DFT results

(2×1)-reconstructed silicon (100) surface with one bromine atom bonded to each dimer atom, one impact of a neutral 25 eV Ne atom, normal incidence aimed 0.93 Å from Br and 0.70 Å from Si, the first 2.1 Å above the top and the second at the top, slab at 0 K, at F_max on the projectile by PBEsol on r2SCAN geometries (remark: not checked against measurements; one trajectory, not a mean) => potential energy relative to the slab at rest and the projectile at infinity 11.97 eV